Simulation summary

## Pt2ZnCu5 in I4/mmm
PET-OMAD-S (machine-learned potential) results
formation energy: -0.22 eV/atom

## BaAu2P4 in I4/mmm
AM05 results
formation energy: -0.41 eV/atom

## Sr5LaMg2Ag4 in I4/mmm
SevenNet-l3i5 (machine-learned potential) results
formation energy: -0.19 eV/atom

## InAl2SbAs2 in P3m1
r²SCAN results
formation energy: -0.39 eV/atom

## GaSb3N3As in P3m1
GGA-PBEsol results
formation energy: 0.32 eV/atom

## magnesium titanium trioxide (MgTiO3) in Cmcm
LDA results
formation energy: -3.26 eV/atom
experiment: MgTiO3 (geikelite, R-3): formation enthalpy = -3.2602 eV/atom (298.15 K)

## Ba2BiTaO6 in C2/m
WC results
formation energy: -2.71 eV/atom

## La2ZnAl3 in R-3m
PET-MAD-S 1.6 (machine-learned potential) results
formation energy: -0.50 eV/atom